DFT (PBE) run on ordered Sr₀.₂₅Ca₀.₇₅Pb₃ in Im-3m finished: energy of mixing from SrPb3 and CaPb3 in the Pm-3m structure = 0.074 meV/atom